Mo5Ru8Co (space group No. 8) by HSE12s => DOS within ~0.4 eV of EF 0.765 states/eV per atom
A15 trivanadium silicide (space group No. 223), Ni_V center, 1 of 24 replaced by HISS => DOS within ~0.4 eV of EF 0.655 states/eV per atom
Zr2Cu2GeSiSb2 (space group No. 115) by TASK => DOS within ~0.4 eV of EF 0.192 states/eV per atom
Sc5Pt4Ga (space group No. 123) by r2SCAN meta-GGA => DOS within ~0.4 eV of EF 0.553 states/eV per atom
NbZn2Ga (space group P4/mmm) by rev-vdW-DF2 => DOS within ~0.4 eV of EF 0.234 states/eV per atom
MgTiCu4 (space group No. 216) by MS2 => DOS within ~0.4 eV of EF 0.639 states/eV per atom
Pt3Cu2Al10 (space group No. 139), Co_Cu center, 1 of 4 replaced by HISS => DOS within ~0.4 eV of EF 0.321 states/eV per atom
TaWN (space group P4/nmm), Zr substituting for Ta, 1 in 8 by r²SCAN+SOC => DOS within ~0.4 eV of EF 0.252 states/eV per atom